First-principles data

Ru2Al3 in I4/mmm, no. 139 was studied in r2SCAN meta-GGA, where its lattice constant a equals 3.075 Å and its lattice constant c equals 14.30 Å.
As substituting for S (site 2 of 3) in Sr2ZnS3 in Pnma (1 in 24) was studied in DFT (PBEsol), where its substitution energy equals 3.12 eV.
Within HSE06 hybrid DFT, Ba2SiSSe3 in P21/m, no. 11 is found to have a calculated widest gap near the Fermi level of 3.298 eV and a calculated gap between filled and empty levels of 3.298 eV.
Within HSE06 hybrid DFT, the (110) surface plane of TiPtAu in I4mm, no. 107 (7.1 Å thick) is found to have a density of states within about 0.2 eV of the Fermi level of 0.493 states/eV per atom.
Within r2SCAN-L, Sc5RhGa4 in P4/mmm, no. 123 (remark: doubtful) is found to have a density of states within about 0.2 eV of the Fermi level of 0.446 states/eV per atom.
A Pt_{Ag} center in Ba5Ag in P4/mmm, no. 123 (1 out of 4) was studied in vdW-DF-C09 (remark: doubtful: it includes the strain energy of another functional's geometry), where its substitution energy equals -1.34 eV.
Within DFT (PBEsol), an Al_{Zn} center in HgZnSe2 in P-4m2, no. 115 (1 out of 8) is found to have a substitution energy of 0.13 eV.
Ge substituting for As in thortveitite-type Ca2As2O7 in C2/m (1 in 6) was studied in r2SCAN+D3(BJ) (remark: doubtful: it includes the strain energy of another functional's geometry), where its substitution energy equals 1.17 eV.
Within r2SCAN meta-GGA, the (010) surface plane of AgCuAu2Sn2 in Cmme, no. 67 (6.6 Å thick) is found to have a mean distance to the nearest neighbour of 2.767 Å, a distance between the film's outermost nuclei of 4.162 Å and a shortest distance between two atoms of 2.708 Å.
A V_{Au}[0] center (next to 2 Ag, 8 Au and 2 Zr) in ZrAu6Ag in C2/m, no. 12 (supercell of 32 atoms) was studied in r2SCAN meta-GGA, where its mean outward shift of the defect site's first shell of neighbours equals -0.057 Å and its largest shift of a host atom equals 0.114 Å.
The (110) surface plane of NbCu2Zn3 in P4/mmm, no. 123 (8.0 Å thick) was studied in GAM (remark: doubtful: it includes the strain energy of another functional's geometry), where its surface energy equals 1.65 J/m².
Within DFT (PBEsol), a neutral Cr vacancy in TiCrN in P4/nmm (24-atom cell) is found to have a density of states within about 0.4 eV of the Fermi level of 0.530 states/eV per atom, a spin polarisation near the Fermi level of 0.44 %, a net spin moment of the cell of 0.333 μB and a largest spin moment on one atom of 0.126 μB.
Within HSE03, Hf4CrN4 in I4/m, no. 87 is found to have a density of states within about 0.4 eV of the Fermi level of 0.293 states/eV per atom, a spin polarisation near the Fermi level of -12.67 % and a largest spin moment on one atom of 2.549 μB.
Within r2SCAN meta-GGA, V3Se in Pm-3n is found to have a Poisson's ratio (Hill average) of 0.259, a longitudinal speed of sound in a polycrystal of 6.784 km/s, a transverse speed of sound in a polycrystal of 3.871 km/s and an elastic Debye temperature of 544.3 K.
The (110) surface plane of ZnInSn in F-43m, no. 216 (18.6 Å thick) was studied in HISS, where its density of states within about 0.2 eV of the Fermi level equals 0.394 states/eV per atom.
A 2D sheet of AsS2 in C2, no. 5 (3 layers thick) was studied in r2SCAN+D3(BJ)-ATM, where its ionization potential equals 5.76 eV.